Computed values

## amorphous Ga25Ge14Se61
r²SCAN+rVV10 results
remark: a learned potential made the glass
harmonic heat capacity (500 K): 0.322 J/(g K)
harmonic heat capacity (600 K): 0.324 J/(g K)

## a-Sb$_5$Te$_8$Se$_{87}$
r²SCAN+rVV10 results
remark: a learned potential made the glass
harmonic heat capacity (100 K): 0.220 J/(g K)
harmonic heat capacity (150 K): 0.253 J/(g K)
harmonic heat capacity (200 K): 0.269 J/(g K)
harmonic heat capacity (250 K): 0.277 J/(g K)
harmonic heat capacity (300 K): 0.282 J/(g K)
harmonic heat capacity (400 K): 0.286 J/(g K)

## a-Hf$_{0.6}$Al$_{0.4}$O$_{0.881}$N$_{0.612}$
r²SCAN+rVV10 results
remark: a learned potential made the glass
harmonic heat capacity (100 K): 0.122 J/(g K)
harmonic heat capacity (150 K): 0.186 J/(g K)
harmonic heat capacity (200 K): 0.240 J/(g K)
harmonic heat capacity (250 K): 0.283 J/(g K)
harmonic heat capacity (300 K): 0.316 J/(g K)
harmonic heat capacity (400 K): 0.359 J/(g K)

## a-As$_{27}$S$_{73}$
r²SCAN+rVV10 results
remark: a learned potential made the glass
harmonic heat capacity (100 K): 0.313 J/(g K)
harmonic heat capacity (150 K): 0.400 J/(g K)
harmonic heat capacity (200 K): 0.455 J/(g K)
harmonic heat capacity (250 K): 0.489 J/(g K)
harmonic heat capacity (300 K): 0.511 J/(g K)
harmonic heat capacity (400 K): 0.535 J/(g K)

## amorphous Zr77Al23 oxynitride with 28% N
r²SCAN+rVV10 results
remark: a learned potential made the glass
harmonic heat capacity (500 K): 0.572 J/(g K)
harmonic heat capacity (600 K): 0.593 J/(g K)

## Fe$_{76}$Zr$_{11}$B$_{13}$ metallic glass
DFT-r2SCAN results
remark: a learned potential made the glass
harmonic heat capacity (100 K): 0.229 J/(g K)
harmonic heat capacity (150 K): 0.314 J/(g K)
harmonic heat capacity (200 K): 0.362 J/(g K)
harmonic heat capacity (250 K): 0.391 J/(g K)
harmonic heat capacity (300 K): 0.409 J/(g K)
harmonic heat capacity (400 K): 0.429 J/(g K)

## a-Ge$_{17}$As$_{10}$Te$_{73}$
r²SCAN+rVV10 results
remark: a learned potential made the glass
harmonic heat capacity (100 K): 0.177 J/(g K)
harmonic heat capacity (150 K): 0.198 J/(g K)
harmonic heat capacity (200 K): 0.207 J/(g K)
harmonic heat capacity (250 K): 0.212 J/(g K)
harmonic heat capacity (300 K): 0.214 J/(g K)
harmonic heat capacity (400 K): 0.217 J/(g K)

## Ni$_{59}$Co$_{26}$Hf$_{15}$ metallic glass
DFT-r2SCAN results
remark: a learned potential made the glass; some cells are partly ordered
harmonic heat capacity (500 K): 0.317 J/(g K)
harmonic heat capacity (600 K): 0.319 J/(g K)